Calculated properties

Crystal, Symmetry, Case, Theory, Bader charge of K (at the transition state) [e], Magnetic moment of K (at the transition state) [μB], Relaxation volume (at the transition state) [Å³], Shortest K-Al distance (at the transition state) [Å], Shortest K-Ni distance (at the transition state) [Å]
Al3 Ni2, P-3m1, "potassium diffusing by the vacancy mechanism, substitutional on the Al site, paired with V_Al", r2SCAN meta-GGA, 0.59, 0, 8.2, 2.70, 2.80